{"compound": "monoclinic BaCaSi4", "space_group": "P2/m", "method": "DFT (PBEsol)", "mean Ca-site bond distance (CN = 18) [Å]": 3.588}